DFT results

Compound	Space group	Case	Functional	Remark	Result
Mo-Al compound Mo₃Al	Pm-3n	V impurity, rich limits set by the pure elements or spontaneous vacancies, ignoring other compounds	optB86b-vdW on r2SCAN geometries	the same calculation in r2SCAN missed its lab check; this route is in doubt	equilibrium E_a for Mo-vacancy-assisted diffusion from the ground-state site, Mo-rich 6.35 eV; equilibrium E_a for Mo-vacancy-assisted diffusion from the ground-state site, Al-rich 6.05 eV
trimolybdenum silicide (Mo₃Si)	Pm-3n	Ni impurity, rich limits set by the pure elements or spontaneous vacancies, ignoring other compounds	RPBE on r2SCAN geometries	the same calculation in r2SCAN missed its lab check; this route is in doubt	equilibrium E_a for Mo-vacancy-assisted diffusion from the ground-state site, Mo-rich 4.89 eV; equilibrium E_a for Mo-vacancy-assisted diffusion from the ground-state site, Si-rich 3.19 eV
MoC	P-6m2	dissolved Y, rich limits set by the pure elements or spontaneous vacancies, ignoring other compounds	RPBE on r2SCAN geometries	the same calculation in r2SCAN missed its lab check	equilibrium E_a for Mo-vacancy-assisted diffusion from the ground-state site, Mo-rich 7.79 eV; equilibrium E_a for Mo-vacancy-assisted diffusion from the ground-state site, C-rich 7.43 eV
molybdenum phosphide (MoP)	P-6m2	La impurity, rich limits set by the pure elements or spontaneous vacancies, ignoring other compounds	RPBE on r2SCAN geometries	the same calculation in r2SCAN missed its lab check; this route is in doubt	equilibrium E_a for Mo-vacancy-assisted diffusion from the ground-state site, Mo-rich 5.38 eV; equilibrium E_a for Mo-vacancy-assisted diffusion from the ground-state site, P-rich 4.12 eV
Mo2C	Pbcn	dissolved Au, rich limits set by the pure elements or spontaneous vacancies, ignoring other compounds	PBEsol on r2SCAN geometries	the same calculation in r2SCAN missed its lab check	equilibrium E_a for Mo-vacancy-assisted diffusion from the ground-state site, Mo-rich 5.40 eV; equilibrium E_a for Mo-vacancy-assisted diffusion from the ground-state site, C-rich 5.10 eV